Br5ILi2Te (Cm), -1% uniaxial strain along [100]; HSE06+D3; length of lattice vector a 6.818 Å; b 11.86 Å; c 6.635 Å; crystal density 4.139 g/cm^3; ⟨dNN⟩ 2.675 Å; minimum first-shell distance around I 2.838 Å
β-Si3N4 (P63/m), -2.25% uniaxial strain along [11-20], other dimensions held; r2SCANh; calculated bandgap energy 5.67 eV [experiment: unstrained Si3N4 (amorphous): band gap = 5.0 eV (298 K)]